| Crystal | Symmetry | Case | Theory | Result | measured |
|---|---|---|---|---|---|
| fluorite-type MgF₂ | Fm3̄m | - | r2SCAN | density ρ 3.47 g/cm3; energy relative to competing phases 155 meV per atom; energy of cohesion 4.84 eV per atom | MgF2 (P42/mnm): cohesive energy 5.08 eV per atom; MgF2 (sellaite, P42/mnm): density 3.177 g/cm³ (X-ray) |
| wurtzite BeO | P6₃mc | Na in an interstitial position | the study of a defect (r²SCAN, against HSE06's band edges) | E_form (mid-gap Fermi level, growth conditions favoring the defect) 6.56 eV; interstitial incorporation energy of sodium from its elemental phase, with the Fermi level at the centre of the band gap 6.56 eV | - |
| Ta₃Ir | Pm3̄n | - | PBEsol | cell volume per atom 16.7 A^3/atom | - |
| CsSnTe₂ | P4/nmm | - | r²SCAN+rVV10 | formation energy per atom -0.47 eV per atom | - |
| Cu₅SiAsS₇ | P2₁ | - | r2SCAN | density ρ 4.30 g/cm3; energy relative to competing phases 43 meV per atom; energy of cohesion 3.79 eV per atom | - |
| Cs2Ni9In7Sb4 | R-3m | - | r²SCAN+rVV10 | density ρ 7.45 g/cm3; energy relative to competing phases 43 meV per atom; energy of cohesion 3.70 eV per atom; density of states at the Fermi level 0.54 per eV per atom | - |
| NbO(PO₄) | P2₁/c | metal: Na | r2SCAN | reduction potential vs. Na 1.98 V; specific capacity for the first step of reduction by sodium 173 mAh/g | - |
| Zr₂Be₁₇ | R3̄m | (112̄0) face | r²SCAN+rVV10 | surface energy 2.83 J m⁻² | - |